Compound	Symmetry	Theory	Formation energy [eV/atom]
B2AsSb	P-4m2	r²SCAN	0.18
RuIrAgCu	P3m1, #156	r²SCAN	0.19
Rb4Cl3F	Pm-3m	PBE	-2.09
PdAuSnSb	P3m1, #156	PBE	-0.31